Calculated properties

- gas-phase ion-pair formation e⁻ + WO2Et2 → W(O)Et2⁺ (rearranged) + O⁻ + e⁻: PBE0-D3(BJ)//ωB97X-D3(BJ) (remark: not checked against measurements) thermodynamic energy threshold E_thr at 0 K 12.52 eV
- Cl-loss channel forming WCl₂(NH₂)⁻ in DEA to gaseous WCl₃(NH₂): r²SCAN-D4//ωB97X-D3(BJ) (remark: not checked against measurements; a ground state's spin is unsure) thermodynamic energy threshold E_thr at 0 K 2.99 eV
- Ni5Ga3 (Cmmm), r2SCAN structure, axes c < a < b: PBEsol + Boltzmann transport with a constant mean free path (remark: the same calculation in r2SCAN missed its lab check) effective carrier density derived from the magnitude of the averaged Hall coefficient at 295 K 3.11 ×10²² cm⁻³, Hall mobility per nanometre of carrier mean free path (T = 295 K) 1.56 cm²/(V s)
- isolated slab with 5 metal-atom layers built from bulk antipolar Pbca HfO₂ in the (211) orientation, 10.0 × 5.2 × 5.0 Å cell setting, +3% equibiaxial strain, adsorbate-free: one-shot HSE06 on r²SCAN+rVV10 orbitals and geometries (remark: not checked against measurements) E_surf (mean of both faces, relative to the equally strained crystal) 1.33 J/m², total energy minus that of the strain-free bulk P21/c structure 519.7 meV per cation, total energy of the uncleaved crystal at matching strain relative to that of undeformed monoclinic bulk (space group P21/c) 125.4 meV per cation
- antiparallel SnS₂ homobilayer with the stacking sequence AbC CbA, P⊥ = 2 GPa, sites bottom → top, anions uppercase: DFT (LDA) (remark: not checked against measurements) relative energy (enthalpy) vs. AbC AcB stacking 195.59 meV per unit cell, interlayer spacing d (between the facing atomic planes) 3.346 Å
- wurtzite Al0.67Sc0.33N with Y on 8.33% of the cation sites, (0001) film at -1% biaxial strain, one quasi-random Al28Sc16Y4N48 cell: r²SCAN+rVV10 (remark: this method missed its lab check) ε∞,⊥ 5.21, high-frequency dielectric constant parallel to the c axis 5.37
- amorphous phase of In-Ga-Zn-O with 1:3:2 cation stoichiometry, In atom (with a share of the trapped electrons; neighbours O at 2.11, 2.19 and 2.33 Å; nearest metal Ga at 2.99 Å; 2.05 Å from the defect) at an O vacancy holding one H (charge -1; as H on metal; the missing O was bonded to 2 In and 1 Ga; nearest metals Ga at 1.8 Å, In at 1.8 Å, In at 2.0 Å, Ga at 3.2 Å and Ga at 3.2 Å): LAK ΔSCF on r²SCAN geometries (remark: not checked against measurements; a learned potential made the glass; it may ionize in a larger cell; metals trap two of the electrons, and in HSE06 such forms are almost never as stable as charge +1; without the cell's charged background, about 0.2 eV higher per unit of positive charge) In 3d core-level shift (CLS) from the mean In binding energy in the pristine film -0.95 eV
- gas-phase reaction Ta(OtBu)5 + H2S → Ta(OtBu)4(SH) + tBuOH: PBE0-D3(BJ) (remark: not checked against measurements) ΔrH(298 K) 7.0 kJ/mol, reaction entropy change at 298 K, 1 bar 39 J/(mol K)
- bare Si0.5Ge0.5(100), with buckled dimers (p(2×2)), removal of one surface atom as Ge(g), surface area of 1.23 nm² per cell: rev-vdW-DF2//r²SCAN+rVV10 (remark: not checked against measurements; an upper bound; one random arrangement of the alloy) lowest-energy removal cost among the sites examined, any ligands taken off the surface 4.74 eV
- the gas-phase ion-pair formation e⁻ + RhCp(chd) → RhCp⁻ + chd⁺ + e⁻, chd: 1,3-cyclohexadiene: r²SCAN-D4//ωB97X-D3(BJ) (remark: not checked against measurements; the double hybrid and the other functionals disagree) thermodynamic energy threshold E_thr at 0 K 10.52 eV
- native oxide of Co metal (wurtzite CoO(0001) model, 5.7 bridging OH groups per nm²), bis(ethylcyclopentadienyl)ruthenium adsorbed on a full inhibitor layer of acetylacetone (enol) (bound by Hacac + OH* → C5H7O2* + H2O; 2.8 per nm²), A = 1.40 nm² per cell: HSE06-D3(BJ)//r²SCAN+rVV10 (remark: not checked against measurements) energy of molecular adsorption, with negative values meaning bound -0.75 eV
- rock salt-type Al₀.₈₃Sc₀.₁₇N:Gd (12.5% of cations), cell and ions relaxed to zero stress, single Al₃₄Sc₈Gd₆N₄₈ SQS cell: r²SCAN+rVV10 effective coordination number of Al 5.4, average bond length lav of Al 2.050 Å, effective coordination number of Sc 5.7, average bond length lav of Sc 2.179 Å, effective coordination number of Gd 5.8, average bond length lav of Gd 2.317 Å
- a-InGaZnO₄ (low density, 5.24 g/cc), O atom (bonded to 1 In and 2 Zn; 3.99 Å from the defect) at interstitial H (charge +1; as a hydroxyl; nearest metals Ga at 2.4 Å, Zn at 2.7 Å, Zn at 2.9 Å, Zn at 2.9 Å and Ga at 3.1 Å): DFT-r2SCAN (remark: not checked against measurements; a learned potential made the glass; without the cell's charged background, about 0.2 eV higher per unit of positive charge; with the core hole its sign may differ) initial-state oxygen 1s core-electron binding energy minus its mean value in the film without defects -0.41 eV, O 1s BE shift (initial state only, same atom, defective minus pristine) 0.17 eV
- Heusler Pd₂ZrAl (Fm-3m, No. 225), geometry optimized at the r²SCAN level: PBEsol + Boltzmann transport with a constant mean free path (remark: the same calculation in r2SCAN missed its lab check; the lattice has imaginary phonons at 295 K in one or more functionals) ordinary RH (295 K, B → 0) 0.101 ×10⁻¹⁰ m³/C
- monoclinic ZrO₂ (P2₁/c, No. 14), N replacing O (NO), charge +2, spin 1/2, on the O site with 3 Zr at a mean 2.09 Å, about C1 symmetry, nucleus: N with 1 O at 1.38 Å and 2 Zr at 2.15 to 2.26 Å, part of the defect and with the most spin: r²SCAN on HSE06 geometries (remark: in a test radical the isotropic part was over 25% off the all-electron value) a_iso(¹⁴N) 57.0 MHz, nitrogen-14 anisotropic hyperfine parameter (A∥ − a)/2 39.9 MHz
- bare α-Al2O3(0001), recoil ejection of Al from the surface, outward normal impulse on an outermost aluminum atom bound to the surface via 3 oxygen neighbors, recoil energy 16.96 eV, one trajectory in a 1.37 nm² simulation cell at 0 K: r²SCAN molecular dynamics change in potential energy ΔU at t = 51.98 fs 13.71 eV, change in potential energy ΔU at t = 63.35 fs 14.11 eV